Computed values

When the (1 0 0) surface plane of HI2K (I4/mcm) (film thickness 7.9 Å) is calculated with HSE12s, the valence band maximum below the vacuum level is 6.91 eV.
When a Na atom occupying a Zr lattice site (Na_Zr) in CrB-type AlZr (1-in-12 replacement) is calculated with r²SCAN+SOC (remark: doubtful: it includes the strain energy of another functional's geometry), the substitutional energy is 2.55 eV.
We ran r²SCAN+D3(BJ)-ATM on As2Ir2Sr (I4/mmm) and found that its density of states N(E) averaged over approximately EF ± 0.4 eV is 0.392 states/eV per atom.
We ran HSE06 hybrid DFT on Cu2GeP2SiZr2 (P-4m2) and found that its density of states N(E) averaged over approximately EF ± 0.4 eV is 0.112 states/eV per atom.
We ran HSE06 hybrid DFT on Mg6S5Se (Pm) and found that its calculated E_gap is 4.10 eV.
We ran r2SCAN meta-GGA on the (1 1 0) surface plane of Ta3VW4 (P4/mmm) (film thickness 4.5 Å) (remark: doubtful) and found that its density of states N(E) averaged over approximately EF ± 0.2 eV is 1.133 states/eV per atom.
When FeMn3Ni12 (Cmmm) is calculated with HISS, the density of states N(E) averaged over approximately EF ± 0.4 eV is 0.225 states/eV per atom, the DOS spin polarization near EF is -20.74 % and the maximum local spin moment is 4.000 Bohr magnetons.
When a neutral Nb monovacancy (v_Nb) (site 1 of 2) in HfN4Nb2V (P3m1) (32 atoms per supercell, pure elements as reference) is calculated with TM (remark: doubtful: it includes the strain energy of another functional's geometry), the E_form is 3.47 eV.
We ran SCAN+rVV10 on a Cd atom occupying a Mg lattice site (Cd_Mg) in BMgRh3 (C2) (1-in-6 replacement) and found that its density of states N(E) averaged over approximately EF ± 0.4 eV is 0.626 states/eV per atom.
We ran r2SCAN meta-GGA on Al3MgSb3Te3Zn2 (Cm) and found that its atomic volume is 29.7 Å³/atom.
When a neutral Al monovacancy (V_Al) in AlNbPd5 (P4/mmm) (28 atoms per supercell, pure elements as reference) is calculated with SevenNet-0 (machine-learned potential), the E_form is 2.79 eV.
We ran DFT (PBEsol) on the (010) surface of CaGa4 (C2/m) (9.1 Å film) and found that its density of states N(E) averaged over approximately EF ± 0.2 eV is 0.397 states/eV per atom.
When a neutral Tl monovacancy (V_Tl) (site 1 of 2) in I4Tl2Zn (P2_1) (28 atoms per supercell, pure elements as reference) is calculated with HSE06 hybrid DFT (remark: doubtful: it includes the strain energy of another functional's geometry), the E_form is 2.61 eV.
When the (0 0 1) surface plane of Pt2Ta (Pnma) (film thickness 17.0 Å) is calculated with DFT (PBEsol), the calculated E_gap is 0.00 eV.
When a Ga atom occupying a Si lattice site (Ga_Si) (site 1 of 4) in C5Si4Sn (P3m1) (1-in-16 replacement) is calculated with PBEsol+D3(BJ), the calculated largest energy gap near the Fermi level is 1.142 eV and the calculated HOMO-LUMO energy gap ΔEHL is 0.000 eV.
When WPd4 (I4/m) is calculated with EAM (force field), the atomic volume is 15.5 Å³/atom.